Compound  Symmetry  System  experimental value  Method  Result
Sr4ZrSn3O12  Pmmm  at 2 GPa  -  DFT (PBE)  electron band mass 0.28 m₀
NaFeO₂  C2/m, No. 12  -  NaFeO2 (β, Pna21): ordered moment 4.2 μB (for Fe, 290 K)  LDA+U  largest atomic spin magnetic moment 4.190 Bohr magnetons